DFT results

Compound & Symmetry & System & Method & Remark & Smallest-magnitude principal value of the ¹¹⁵In hyperfine tensor [MHz] & Principal ¹¹⁵In hyperfine coupling constant of intermediate magnitude [MHz] & ¹¹⁵In HFC tensor principal value of greatest magnitude [MHz] \\
\hline
InP (indium phosphide) & - & silicon-phosphorus pair (SiIn–PIn), charge +2, spin 1/2, about Cs symmetry, nucleus: In with 4 P at 2.54 to 2.62 Å, 2.62 Å from the atom with the most spin, mean of 2 alike & HSE06 & the isotropic part lacks core polarization & -52.7 & -54.9 & -56.6 \\
bixbyite In2O3 & Ia-3 & Cd on In's site, charge +1, spin 1, on the In site with 6 O at a mean 2.19 Å, about C2 symmetry, nucleus: In with 6 O at 2.12 to 2.29 Å, 2.29 Å from the atom with the most spin, mean of 2 alike & HSE06 & a lower, rearranged state exists; the isotropic part lacks core polarization & -28.9 & -29.8 & -31.8 \\
InGaZnO$_{4}$ (indium gallium zinc oxide) & P2/m & tin-lithium pair (SnGa–LiZn), Ga and Zn ordered in rows, charge +1, spin 1/2, about C1 symmetry, nucleus: In with 6 O at 2.15 to 2.24 Å, 4.61 Å from the atom with the most spin & HSE06 & the isotropic part lacks core polarization & -17.4 & -18.8 & -19.0 \\
ZnO (zinc oxide) & - & indium-copper pair (InZn–CuZn), charge +1, spin 1/2, about C1 symmetry, nucleus: In with 4 O at 2.03 to 2.06 Å, part of the defect, 3.39 Å from the atom with the most spin & HSE06 & rough, as it's sensitive to the k-mesh; the isotropic part lacks core polarization & -0.76 & -1.77 & -2.15 \\